{"formula": "Rh2CoNiAl4", "sg": "P4/mmm, no. 123", "case": "point defect Al_Co⁰, supercell of 32 atoms", "xc": "PBEsol", "remark": "doubtful", "total spin magnetic moment of the cell [Bohr magnetons]": 0.892}
{"formula": "Sc2In2AlN5", "sg": "R3m, no. 160", "case": "point defect N_i⁰, supercell of 40 atoms", "xc": "PBE", "remark": "doubtful", "total spin magnetic moment of the cell [Bohr magnetons]": 0.374, "highest spin magnetic moment among all atomic sites [Bohr magnetons]": 0.117}
{"formula": "K2TaNbO6", "sg": "P4/mmm", "case": "neutral O vacancy (next to 2 Ta), 30-atom cell", "xc": "PBEsol", "remark": "doubtful: the moment doesn't fit the electron count, so bands are partly filled on this k-mesh", "total spin magnetic moment of the cell [Bohr magnetons]": 0.774, "highest spin magnetic moment among all atomic sites [Bohr magnetons]": 0.030}
{"formula": "AlB3N4", "sg": "Pm, no. 6", "case": "point defect V_B⁰ (site 3 of 3), supercell of 32 atoms", "xc": "rev-vdW-DF2", "remark": "doubtful: the moment doesn't fit the electron count, so bands are partly filled on this k-mesh", "total spin magnetic moment of the cell [Bohr magnetons]": 1.384, "highest spin magnetic moment among all atomic sites [Bohr magnetons]": 0.374}
{"formula": "Mg2SnS3", "sg": "P-3m1", "case": "Br substituting for S (next to 3 Mg and 3 Sn), 1 in 27", "xc": "PBEsol", "remark": "doubtful: the moment doesn't fit the electron count, so bands are partly filled on this k-mesh", "total spin magnetic moment of the cell [Bohr magnetons]": 0.557, "highest spin magnetic moment among all atomic sites [Bohr magnetons]": 0.038}
{"formula": "YSc2Al2N5", "sg": "C2/m, no. 12", "case": "point defect V_Sc⁰, supercell of 30 atoms", "xc": "PBE", "remark": "doubtful", "total spin magnetic moment of the cell [Bohr magnetons]": 1.013}
{"formula": "ZrHfS2Se2", "sg": "P-3m1, no. 164", "case": "point defect As_S, 1 of 8 replaced", "xc": "PBE+D3(BJ)", "remark": "doubtful", "total spin magnetic moment of the cell [Bohr magnetons]": 0.336, "highest spin magnetic moment among all atomic sites [Bohr magnetons]": 0.045}
{"formula": "VBrCl", "sg": "Cm", "case": "Se substituting for Br, 1 in 12", "xc": "r2SCAN+D3(BJ)", "total spin magnetic moment of the cell [Bohr magnetons]": 1, "highest spin magnetic moment among all atomic sites [Bohr magnetons]": 2.431}
{"formula": "RbCOF3 (rubidium trifluoromethanolate)", "sg": "P21/c, no. 14", "case": "point defect N_O, 1 of 4 replaced", "xc": "r2SCAN", "total spin magnetic moment of the cell [Bohr magnetons]": 1}
{"formula": "Ba3CaF4Cl4", "sg": "I4mm, no. 107", "case": "point defect V_Cl⁰ (13-fold site), supercell of 24 atoms", "xc": "WC", "total spin magnetic moment of the cell [Bohr magnetons]": 1, "highest spin magnetic moment among all atomic sites [Bohr magnetons]": 0.017}
{"formula": "HfSnSe4", "sg": "P-3m1, no. 164", "case": "point defect I_Se (next to 3 Hf), 1 of 16 replaced", "xc": "LDA", "remark": "doubtful", "total spin magnetic moment of the cell [Bohr magnetons]": 0.000, "highest spin magnetic moment among all atomic sites [Bohr magnetons]": 0.000}
{"formula": "In2GaP3", "sg": "P3m1", "case": "neutral P vacancy (next to 1 Ga and 3 In), 24-atom cell", "xc": "r2SCAN", "remark": "doubtful: the moment doesn't fit the electron count, so bands are partly filled on this k-mesh", "total spin magnetic moment of the cell [Bohr magnetons]": 0.774, "highest spin magnetic moment among all atomic sites [Bohr magnetons]": 0.089}
{"formula": "Sc2GaAlO6", "sg": "R3, no. 146", "case": "point defect Pb_Sc (site 1 of 2), 1 of 8 replaced", "xc": "PBE", "total spin magnetic moment of the cell [Bohr magnetons]": 1, "highest spin magnetic moment among all atomic sites [Bohr magnetons]": 0.220}
{"formula": "Li6Hf2O7", "sg": "C2/c, no. 15", "case": "point defect Y_Hf, 1 of 4 replaced", "xc": "r2SCAN", "total spin magnetic moment of the cell [Bohr magnetons]": 1, "highest spin magnetic moment among all atomic sites [Bohr magnetons]": 0.245}
{"formula": "Sc2InGaO6", "sg": "R3, no. 146", "case": "point defect V_Ga⁰, supercell of 40 atoms", "xc": "PBE", "total spin magnetic moment of the cell [Bohr magnetons]": 3, "highest spin magnetic moment among all atomic sites [Bohr magnetons]": 0.536}
{"formula": "WMoSSe3", "sg": "P3m1, no. 156", "case": "point defect Mo_S⁰, supercell of 24 atoms", "xc": "rev-vdW-DF2", "total spin magnetic moment of the cell [Bohr magnetons]": 2, "highest spin magnetic moment among all atomic sites [Bohr magnetons]": 1.568}
{"formula": "In3GaTeSe3", "sg": "P3m1, no. 156", "case": "point defect Hg_In (next to 1 In and 3 Te), 1 of 12 replaced", "xc": "PBE+D3(BJ)", "remark": "doubtful", "total spin magnetic moment of the cell [Bohr magnetons]": 0.334, "highest spin magnetic moment among all atomic sites [Bohr magnetons]": 0.058}
{"formula": "CsGaS2-mC16", "case": "point defect V_Cs⁰, supercell of 32 atoms", "xc": "r2SCAN", "remark": "doubtful", "total spin magnetic moment of the cell [Bohr magnetons]": 0.979}
{"formula": "HgZnO2", "sg": "P3m1, no. 156", "case": "point defect P_O (4-fold site), 1 of 18 replaced", "xc": "PBEsol", "total spin magnetic moment of the cell [Bohr magnetons]": 1.066, "highest spin magnetic moment among all atomic sites [Bohr magnetons]": 0.190}
{"formula": "TiSi2O6", "sg": "C2, no. 5", "case": "point defect Ag_Ti, 1 of 4 replaced", "xc": "PBE+U", "total spin magnetic moment of the cell [Bohr magnetons]": 1, "highest spin magnetic moment among all atomic sites [Bohr magnetons]": 0.153}
{"formula": "antifluorite dipotassium monoxide", "sg": "Fm-3m, no. 225", "case": "point defect Cl_O, 1 of 8 replaced", "xc": "LDA", "remark": "doubtful", "total spin magnetic moment of the cell [Bohr magnetons]": 0.000, "highest spin magnetic moment among all atomic sites [Bohr magnetons]": 0.000}
{"formula": "tetragonal scheelite bismuth vanadium tetraoxide", "case": "point defect Ge_Bi, 1 of 4 replaced", "xc": "r2SCAN", "total spin magnetic moment of the cell [Bohr magnetons]": 1}
{"formula": "InGaAl4N6", "sg": "Cm, no. 8", "case": "point defect V_Al⁰ (site 1 of 4), supercell of 24 atoms", "xc": "r2SCAN+D3(BJ)", "total spin magnetic moment of the cell [Bohr magnetons]": 3, "highest spin magnetic moment among all atomic sites [Bohr magnetons]": 0.535}
{"formula": "PbWO4 (lead tungsten oxide)", "sg": "C2/c, no. 15", "case": "point defect W_Pb⁰, supercell of 24 atoms", "xc": "PBEsol", "total spin magnetic moment of the cell [Bohr magnetons]": 2, "highest spin magnetic moment among all atomic sites [Bohr magnetons]": 1.302}